Calculated properties

AlHfSe (P4/nmm) by r2SCAN → DOS within ~0.2 eV of E_F 0.392 states/eV per atom
Ba3Ga2O6 (I4/mmm) by MACE-MPA-0 (machine-learned potential) → modulus of rigidity (Hill average) 43.12 GPa, isotropic Young's modulus in the Voigt–Reuss–Hill (VRH) scheme 112.4 GPa, C11 134.0 GPa, C12 100.7 GPa, C13 54.51 GPa, C33 170.3 GPa